TiO2 (anatase, 8 f.u.) with Al on 1 of the Ti sites and 1 H in interstitial positions, lowest arrangement found, stress-free, space group P1 by GGA-PBEsol (remark: not checked against measurements) => lowest zone-center optical phonon (25-atom cell, no LO-TO splitting) 77 cm-1, highest zone-center optical phonon (25-atom cell, no LO-TO splitting) 3391 cm-1
TiO2 in the rutile structure with Ti partially replaced by Al and Ta (1 and 1, respectively, in 8 formula units), lowest arrangement found, (001) film at -2% biaxial strain, space group Cm by GGA-PBEsol (remark: not checked against measurements) => lowest zone-center optical phonon (24-atom cell, no LO-TO splitting) 36 cm-1, highest zone-center optical phonon (24-atom cell, no LO-TO splitting) 871 cm-1
Ruddlesden-Popper Ca4Zr3O10, stress-free, space group P21/c by GGA-PBEsol (remark: not checked against measurements; the Ruddlesden-Popper cell can't hold tilts that may lower it) => lowest zone-center optical phonon (34-atom cell, no LO-TO splitting) 76 cm-1, highest zone-center optical phonon (34-atom cell, no LO-TO splitting) 748 cm-1
rutile phase of TiO2, (111) film strained 50% of the way to the lattice of IrO2, space group C2/m by GGA-PBEsol (remark: not checked against measurements) => lowest zone-center optical phonon (24-atom cell, no LO-TO splitting) 22 cm-1, highest zone-center optical phonon (24-atom cell, no LO-TO splitting) 806 cm-1
Lu-doped, O-deficient anatase TiO2 (2 Lu_Ti + 1 V_O in 12 f.u.), lowest arrangement found, stress-free, space group P1 by GGA-PBEsol (remark: not checked against measurements) => lowest zone-center optical phonon (35-atom cell, no LO-TO splitting) 67 cm-1, highest zone-center optical phonon (35-atom cell, no LO-TO splitting) 866 cm-1
TiO2 (anatase, 8 f.u.) with Ti partially replaced by 1 Ca and 2 Ta, lowest arrangement found, stress-free, space group P1 by GGA-PBEsol (remark: not checked against measurements) => lowest zone-center optical phonon (24-atom cell, no LO-TO splitting) 44 cm-1, highest zone-center optical phonon (24-atom cell, no LO-TO splitting) 914 cm-1
TiO2 (anatase, 8 f.u.) with In on 1 of the Ti sites and 1 Li in interstitial positions, lowest arrangement found, stress-free, space group Cm by GGA-PBEsol (remark: not checked against measurements) => lowest zone-center optical phonon (25-atom cell, no LO-TO splitting) 31 cm-1, highest zone-center optical phonon (25-atom cell, no LO-TO splitting) 792 cm-1
rutile TiO2 with 1 Ti replaced by Hf in a supercell of 8 formula units, (001) film at 0% biaxial strain, space group C2/m by GGA-PBEsol (remark: not checked against measurements) => lowest zone-center optical phonon (24-atom cell, no LO-TO splitting) 43 cm-1, highest zone-center optical phonon (24-atom cell, no LO-TO splitting) 807 cm-1
rutile-based superlattice of TiO2 and SiO2 layered parallel to the (001) plane, 7 and 1 cation planes in turn, stress-free, space group C2/m by GGA-PBEsol (remark: not checked against measurements) => lowest zone-center optical phonon (24-atom cell, no LO-TO splitting) 76 cm-1, highest zone-center optical phonon (24-atom cell, no LO-TO splitting) 810 cm-1
rutile TiO2, (101) film clamped to the lattice of RhO2, space group P21/c by GGA-PBEsol (remark: not checked against measurements) => lowest zone-center optical phonon (24-atom cell, no LO-TO splitting) 41 cm-1, highest zone-center optical phonon (24-atom cell, no LO-TO splitting) 817 cm-1
anatase TiO2 with 2 Sc for Ti and 1 Mo for Ti in 16 formula units, lowest arrangement found, stress-free, space group P-4m2 by GGA-PBEsol (remark: not checked against measurements) => lowest zone-center optical phonon (48-atom cell, no LO-TO splitting) 28 cm-1, highest zone-center optical phonon (48-atom cell, no LO-TO splitting) 850 cm-1
SrTiO3 (perovskite, 4 f.u. cell, 3 Ba in place of Sr), lowest arrangement found, (111) film at -2% biaxial strain, space group Pm by GGA-PBEsol (remark: not checked against measurements; for one orientation of the dopants) => lowest zone-center optical phonon (20-atom cell, no LO-TO splitting) 99 cm-1, highest zone-center optical phonon (20-atom cell, no LO-TO splitting) 805 cm-1